Q: What does AM05+SOC give for NaSrIrH6 [No. 216]?
A: The average volume per atom is 11 Å³ per atom.

Task: estimate the DFT (PBEsol) result for HfZrCu2 [P4mm].
Answer: min. optical phonon freq. at Γ (imag. as negative) 126.1 cm-1

Task: estimate the PET-MAD-S 1.6 (machine-learned potential) result for LaCuZnAl2 [No. 119].
Answer: min. optical phonon freq. at Γ (imag. as negative) 43.09 cm-1

Q: What does PET-MAD-S 1.6 (machine-learned potential) give for MgHg5Se4Te2 [No. 156]?
A: The average volume per atom is 31 Å³ per atom.

Task: estimate the DFT-LDA result for MgScIrNi [No. 216].
Answer: average volume per atom 15 Å³ per atom

Q: What does r2SCAN meta-GGA give for Pb3ZnSnTe5 [R3m] (on the lattice of Pb3CdSnTe5)?
A: The min. optical phonon freq. at Γ (imag. as negative) is -50.53 cm-1.

Task: estimate the rigid-ion Morse (force field) result for ordered Mg0.75Zn0.25O [No. 187] (under biaxial strain of +1.5% in the (0001) plane).
Answer: E(ε) − E(0) 3.909 meV atom⁻¹ and average in-plane stress (σ_xx + σ_yy)/2 (tensile > 0) 3.593 GPa

Q: What does r2SCAN meta-GGA give for Mg4RhPd2Au [No. 166] (-1% [0001] uniaxial strain)?
A: The min. optical phonon freq. at Γ (imag. as negative) is 78.74 cm-1.